Rh2IrGa3(103) surface (P4/mmm), Rh2IrGa3 termination above Rh2IrGa3; r²SCAN; surface energy σ: 1.31 J/m^2
BaIrO2(110) surface (Cmcm), Ba termination above O; r²SCAN; surface energy σ: 0.60 J/m^2